r2SCAN+rVV10 run on tetragonal InGaP2(112) [zincblende (110)] grown on cubic HoAuSn(110) finished: work of separation = 1.55 J/m², shortest distance across = 2.55 Å, interface dipole = 0.60 eV
r2SCAN+rVV10 run on orthorhombic YGe3(001) grown on indium monoselenide (0001) [P-6m2] finished: shortest distance across = 3.01 Å, interface dipole = -0.24 eV